Computed values

Task: estimate the r2SCAN+rVV10 result for the band of the bend of CH bonded to two C and Ru (mixed with the C-C stretch of CH bonded to two C and Ru; the 4th highest in wavenumber of 5 such; 2 modes per cell) at the reacting site before the step O-Ru(C5H5)* + H2O + H2O → O-Ru(OH)* + CpH + H2O (earlier: RuCp2 binds at O-H and loses Cp as CpH) on hydroxylated α-cristobalite SiO<sub>2</sub>(101) (single silanols, 4.9 OH/nm²) (A<sub>cell</sub> = 1.6 nm²).
Answer: weight of the assigned motion in the band 52 %

Q: What does HSE06 ΔSCF on r2SCAN geometries give for the O atom (of those within 4 Å) whose 1s level changes most at interstitial H (charge -1) in amorphous In-Zn oxide (In:Zn = 2:1) (remark: not checked against measurements; a learned potential made the glass; without the cell's charged background, about 0.2 eV higher per unit of positive charge; some sites may ionize in a larger cell; some sites aren't minima in HSE06; some sites include a lasting rearrangement of the glass; most sites probably have a lower form)?
A: The avg. ΔBE(O 1s) (33 sites, vs. mean O BE of the defect-free film) is -0.35 eV, the ΔBE(O 1s) relative to the O mean in the defect-free film (min of 33 sites) is -1.11 eV, the XPS binding-energy shift of O 1s from the oxygen average in the defect-free film (highest value among 33 sites) is 0.42 eV, the average O 1s BE shift for the 4 sites with 2 In and 1 Zn nearest neighbors (vs. the O mean in the defect-free film) is -0.54 eV, the average O 1s BE shift for the 4 sites with 2 In and 2 Zn nearest neighbors (vs. the O mean in the defect-free film) is -0.21 eV and the average O 1s binding energy shift of the 6 O atoms coordinated by 3 In, with respect to the O average in the defect-free film is -0.64 eV.

Task: estimate the r²SCAN result for Cu on one Ni site paired with O displaced from the center of a second, vacant Ni site in AlNi (space group Pm-3m) (CsCl structure type, 108-site cell, separated by 4.39 Å (4.96 Å between the unrelaxed lattice sites), 1 common host neighbour(s), O with 4 Al and 1 Ni neighbours).
Answer: nearest O–Al separation 1.96 Å and off-center displacement of O 1.15 Å

Q: What does r2SCAN+rVV10 on r2SCAN geometries give for one impact of a neutral 50 eV Ar atom on clean (100) surface of TiN (incident along the normal, aimed at a point 0.1 Å from the highest Ti atom, on a line that passes 0.10 Å from Ti 0.2 Å below the top and 0.10 Å from N 2.2 Å below the top, slab at 0 K) (remark: not checked against measurements; one trajectory, not a mean)?
A: The reaction energy for initial slab + free projectile → relaxed slab + outgoing species at rest is 11.99 eV.

Q: What does optB86b-vdW on r2SCAN geometries give for Ge impurity in CTi (space group Fm-3m) (element-rich limits at μ<sub>i</sub> = μ<sub>i</sub>(pure element) or where a vacancy formation energy reaches zero, other compounds neglected) (remark: not checked against measurements)?
A: The Ti-rich equilibrium activation enthalpy of interstitial diffusion, with its most stable site as the zero of energy is 7.25 eV and the C-rich equilibrium activation enthalpy of interstitial diffusion, with its most stable site as the zero of energy is 6.39 eV.

Task: estimate the r2SCAN on r2SCAN+rVV10 geometries result for a Ga atom (in C2H6Ga; bonded to 2 C, and to 2 O of the surface) of the adsorbed product of the step O-H* + GaMe3 → O-GaMe2* + CH4 on Ge(100)-2×1 surface saturated with H–Ge–Ge–OH dimers, all oriented the same way within a row (0.78 nm⁻² coverage) (remark: the product may have lower forms).
Answer: ground-state Bader charge of Ga 1.48 e, Bader charge of Ga with the core hole (hole charge included) 1.80 e and number of electrons gained by the adsorbate on core-hole formation from Bader analysis, which overestimates the charge transfer 0.26

Task: estimate the HSE result for interstitial H near the interface of Si3N4 on the polar faces of GaN (5.0 Å into the amorphous Si3N4 from interface 1, the Ga face, (0001), of GaN against Si3N4, bonded to 1 N at charge +1, bonded to 1 Si at charge -1) (remark: one site in one model; one charge is only metastable; its depth differs with its charge; this method missed its lab check).
Answer: E<sub>t</sub> − E<sub>v</sub> (+1/0), GaN 4.68 eV, (+1/0) charge transition level below the CBM of GaN -1.47 eV, trap energy E<sub>T</sub> − E<sub>V</sub> for the +1/0 transition, with respect to the a-Si<sub>3</sub>N<sub>4</sub> valence band 4.30 eV and E<sub>C</sub> − E<sub>t</sub> (+1/0, a-Si<sub>3</sub>N<sub>4</sub>) 0.15 eV

Task: estimate the LAK on r2SCAN geometries result for tin-doped InAlP<sub>2</sub> (P-4m2) containing 6.8×10²⁰ cm⁻³ of substitutional Sn_In (6.25% of that sublattice) (ordered alloy supercell, periodic charge-neutral doping, pristine r2SCAN lattice constants, SOC not included) (remark: not checked against measurements; its carriers are neither clearly free nor bound).
Answer: calculated mean position of the majority-spin Sn s level in the band gap with respect to the valence band top 2.19 eV, calculated lower edge of the majority-spin Sn s in-gap level relative to the valence band maximum 2.10 eV, calculated top of the majority-spin Sn s level in the gap above the valence band edge 2.26 eV, filling of the majority-spin Sn s level in the gap 93 % and share on Sn of the majority-spin Sn s level in the gap 28 %

Task: estimate the HSE result for Si at the Al position (Si<sub>Al</sub>) in theta-Al<sub>2</sub>O<sub>3</sub> (charge 0, spin 1/2, on the Al site with 4 O at a mean 1.77 Å, about C1 symmetry, nucleus: Al with 6 O at 1.82 to 2.01 Å, 3.28 Å from the atom with the most spin) (remark: this charge is never the stable one; the isotropic part lacks core polarization).
Answer: smallest-magnitude principal value of the ²⁷Al hyperfine tensor 79.5 MHz, intermediate-magnitude principal value of the ²⁷Al hyperfine tensor 79.5 MHz and largest-magnitude principal value of the ²⁷Al hyperfine tensor 90.7 MHz

Q: What does rev-vdW-DF2//r2SCAN+rVV10 give for the etch step *Ga + *OH + HF(g) + NH3(g) → *Ga-F + H2O(g) + NH3(g) (HF turning OH into H2O, with NH3 as the proton's relay) on GaN(0001) with every outermost Ga singly capped (OH:H<sub>2</sub>O = 3:1) (A = 1.05 nm² per surface cell) (remark: not checked against measurements; a barrierless path may exist; a higher saddle may lie on the way; the polar slab has an unscreened field; the saddle covers only a later part of the step; the saddle covers only part of the step; the saddle may be that of another motion; the surface is metastable, as it has a lower form)?
A: The reverse barrier from an intermediate is 0.39 eV.

Task: estimate the r2SCAN+rVV10 result for the band of the symmetric C-H stretch of CH3 bonded to Al (one mode per cell) at the reacting site before the step Cl* + AlMe2* → AlMe2Cl (earlier: AlMe2Cl monomer dissociates at its bond to Cl) on clean Ir(111) (A<sub>cell</sub> = 1.0 nm²) (remark: not checked against measurements).
Answer: surface-normal component of the infrared intensity per cell 3.6 km/mol

Task: estimate the r2SCAN+rVV10 result for an O atom (in O2; bonded to O, and to Pd of the surface) of reacted O3 (split into O2 (on Pd) and O (on Pd)) on clean Pd(111) (0.95 nm⁻² coverage) (remark: other products may be lower).
Answer: O–O bond length 1.35 Å, oxygen–palladium bond distance to the surface 2.00 Å and height relative to the topmost heavy atom of the surface before adsorption 1.9 Å

Q: What does ωB97M-V//ωB97X-D3(BJ) give for the gas-phase dissociative ionization e⁻ + SbCl3(py) → SbCl2(py)⁺ + Cl + 2 e⁻ (py: pyridine) (remark: not checked against measurements)?
A: The thermochemical threshold E<sub>th</sub>(0 K) is 9.41 eV.

Q: What does r2SCAN+rVV10 give for a substrate-free Hf<sub>0.5</sub>Zr<sub>0.5</sub>O<sub>2</sub> film 6 cation layers thick, cut parallel to the (-111) plane of the monoclinic P21/c crystal (Hf and Zr in alternate planes, with 2 H2O taken up on each face, doped with 2 Y for Hf and 1 O vacancy per 44 Å² cell, dopants in the second cation layer at the face with the higher vacuum level before doping) (remark: not checked against measurements; sensitive to the arrangement of H; the k-mesh can miss a band edge)?
A: The ionisation energy at the face with the higher vacuum level before doping is 6.43 eV, the ionization potential, face with the lower vacuum level before doping is 6.53 eV, the electron affinity at the face with the higher vacuum level before doping is 2.13 eV, the electron affinity at the face with the lower vacuum level before doping is 2.23 eV and the calculated bandgap (counting any surface states) is 4.30 eV.

Task: estimate the r²SCAN result for diffusion of interstitial W in CZr (space group Fm-3m) (remark: not checked against measurements).
Answer: migration energy for three-dimensional diffusion 1.35 eV and formation energy of the highest transition state for W migration, referenced to bulk W 9.87 eV

Q: What does r²SCAN give for C substituting for Ga at the Ga core of an intrinsic (vacancy-type) Frank partial in AsGa (space group F-43m) (Burgers vector b = 1/3⟨111⟩, dislocation line ∥ ⟨110⟩, stacking fault plane (111), most stable core found, defect spacing along the line 16.0 Å) (remark: not checked against measurements)?
A: The charge transition level ε(+1/0) in the bulk, relative to the VBM is 0.85 eV.

Task: estimate the PBEsol ΔSCF on r2SCAN+rVV10 geometries result for a Cl atom (no bond to the surface; accepting 3 H bonds from O) of reacted SiH2Cl2 (split into ClH2Si (on O) and Cl (with no bond to the surface)) on AlN(0001) with OH (θ = 3/4) and H<sub>2</sub>O (θ = 1/4) coadsorbed on separate top-layer Al atoms (1.00 nm⁻² coverage) (remark: not checked against measurements; the slab has an unscreened polarization field; the surface is metastable, as it has a lower form; other products may be lower).
Answer: ΔBE(Cl 2p3/2) vs. Cl bonded to Si in SiH<sub>2</sub>Cl<sub>2</sub>(g) -4.00 eV

Task: estimate the HSE06 on r2SCAN geometries result for a Ga atom (bonded to 4 O; 3.88 Å from the defect) at an O vacancy holding one H (charge +1; as H on metal; the missing O was bonded to 3 Ga; nearest metals Ga at 1.8 Å, Ga at 1.9 Å, Ga at 2.9 Å, Ga at 3.5 Å and Zn at 3.5 Å) in amorphous gallium-zinc oxide (2:1 Ga:Zn) (remark: such values missed their lab check; a learned potential made the glass).
Answer: ⁷¹Ga QCC (C_Q) 22.6 MHz

Q: What does r2SCAN molecular dynamics give for one impact of a neutral 25 eV Ar atom on a-HfO<sub>2</sub> with 6.7 OH nm⁻² (incidence ⊥ surface, H 1.81 Å off the incident axis at depth 0.8 Å, O 1.95 Å off it at depth 1.2 Å, slab T = 0 K, depth from the top host atom (+ below, − above)) (remark: the total energy wasn't well conserved; one trajectory, not a mean; a learned potential made the glass)?
A: The E<sub>k</sub>(slab) after 37.6 fs is 0.64 eV, the E<sub>k</sub>(slab) after 45.9 fs is 4.34 eV, the E<sub>k</sub>(slab) after 53.4 fs is 5.67 eV, the E<sub>k</sub>(slab) after 77.4 fs is 7.45 eV, the E<sub>k</sub>(slab) after 113.4 fs is 5.46 eV and the E<sub>k</sub>(slab) after 140.4 fs is 6.69 eV.

Task: estimate the PW6B95-D3(BJ)//ωB97X-D3(BJ) result for the gas-phase reaction CoCp(CO) + Si(OOH)(OSiH3)3 → CoH(OOSi(OSiH3)3)Cp(CO) (second reactant: a molecular model of a hydroperoxide; surface modeled: silica) (remark: not checked against measurements).
Answer: enthalpy of reaction at 298 K -4.4 kJ/mol

Task: estimate the optB88-vdW on rev-vdW-DF2 geometries result for an ordered monolayer of the sulfonic acid C4H10O3S (R-SO3H → RSO3* + H*, R = butyl, H* on a surface anion) on hexagonal La<sub>2</sub>O<sub>3</sub>, clean (0001) surface (2-molecule cell, 2.99 molecules/nm²) (remark: not checked against measurements; includes a rearrangement of the surface).
Answer: average reaction energy per adsorbate (uncoated surface and gas as reference, negative = favourable) -3.08 eV

Task: estimate the r2SCAN + T-matrix and Boltzmann transport result for K at the C position (K<sub>C</sub>) in 4H-CSi (space group P6<sub>3</sub>mc) (4H polytype, hexagonal carbon site, q = +1, 2 unpaired spins, without phonon-carrier scattering, defect density 1e20 cm⁻³, orientation-averaged) (remark: this method missed its lab check on dopants that give free carriers; leaves out scattering by the defect's spin or reorientation).
Answer: κ<sub>lat</sub> at 300 K with the defects modeled as pure mass disorder 303 W/(m·K)

Q: What does rev-vdW-DF2 give for CH<sub>3</sub>CCHC(CH<sub>3</sub>)O on the Al/Cu-terminated η2-CuAl(001) surface, with a the longest and b the shortest cell axis?
A: The minimum bond length from adsorbed-species carbon to surface aluminum is 1.97 Å, the minimum bond length from adsorbed-species carbon to surface copper is 2.17 Å, the minimum bond length from adsorbed-species oxygen to surface aluminum is 1.83 Å, the largest C-C bond length inside the adsorbate is 1.53 Å and the d_C–O of the adsorbed species is 1.30 Å.

Q: What does PBE0-D3(BJ) on r2SCAN+rVV10 geometries give for the reaction Si-O + NH3 → Si-NH2 + H-O of one molecule with one Si-O bond in a-Zn<sub>2</sub>SiO<sub>4</sub> (one reaction site chosen for a low transition state: 1.6 Å bond, attacked Si 4-fold coordinated by O, leaving O linked to 1 Si and 1 Zn at 109° from the bond) (remark: a learned potential made the glass; leaves out any barrier to the bond's final parting)?
A: The calculated HOMO–LUMO gap of the transition-state cell at Γ is 4.47 eV.